Computed values

bare AlAs(110), neutral Ga atom on Al's site, 1.36 nm² cell by r²SCAN+rVV10 -> avg. Ga-host bond length (top atomic layer) 2.42 Å, mean distance from Ga in the second atomic layer to its bonded host neighbours 2.47 Å, average bond length between Ga in the third atomic layer and its host neighbors 2.46 Å, average Ga bond length to host neighbours, 4th atomic layer 2.46 Å, average Ga–host bond length for Ga in the sixth atomic layer 2.46 Å